Relaxed structures from a DFT study of the gas-phase ligand exchange WH3Cl3 + AlH3 → WH4Cl2 + AlH2Cl

They can include metastable forms and fragments. Learned potentials proposed many of the starting structures.

A free molecule (2 Cl, 4 H and 1 W atoms, singlet), relaxed in ωB97X-D3(BJ):
7
pbc="F F F"
W -0.081 0.39 0.009
Cl 1.613 1.633 0.846
Cl -2.131 0.899 -0.798
H 0.971 -0.863 0.314
H -0.456 -0.587 1.303
H -0.555 -1.163 -0.355
H 0.639 -0.308 -1.32

The products' complex (1 Al, 3 Cl, 6 H and 1 W atoms, singlet), relaxed in ωB97X-D3(BJ):
11
pbc="F F F"
W 0.485 0.918 0.123
Cl -1.446 2.135 0.109
Cl -2.934 -1.375 -0.334
Cl 2.136 2.448 0.388
H 1.133 -0.65 0.015
H 1.335 0.516 -1.258
H -0.528 -0.167 1.078
Al -0.843 -1.371 -0.193
H -0.375 0.051 -1.152
H -0.107 -2.751 -0.282
H 1.144 0.246 1.504

The reactants' complex (1 Al, 3 Cl, 6 H and 1 W atoms, singlet), relaxed in ωB97X-D3(BJ):
11
pbc="F F F"
W -0.267 -0.23 -0.934
Cl -1.219 -1.314 -2.717
Cl -2.169 0.989 -0.534
Cl 1.502 0.442 -2.205
H -0.239 -1.815 -0.432
H 1.052 -0.763 -0.043
H -0.635 -0.599 0.732
Al 0.416 0.594 1.585
H 0.395 1.195 -0.036
H -0.605 1.462 2.413
H 1.768 0.038 2.171

A free molecule (2 Cl, 4 H and 1 W atoms, singlet), relaxed in ωB97X-D3(BJ):
7
pbc="F F F"
W -0.041 0.139 -0.199
Cl -1.792 1.55 -0.064
Cl 1.773 1.119 -1.107
H -0.509 -1.041 -1.31
H 1.11 -0.261 0.93
H -0.47 -0.069 1.392
H -0.07 -1.438 0.357
